Simulation summary

GeTi3O8 (P3, No. 143) / MACE-MPA-0 (machine-learned potential) / E_form -2.8 eV per atom
Gd3SbO7 (Cmcm, No. 63) / PBE+U / a-axis lattice constant 7.582 angstrom / b-axis length 10.73 angstrom / c-axis length 7.629 angstrom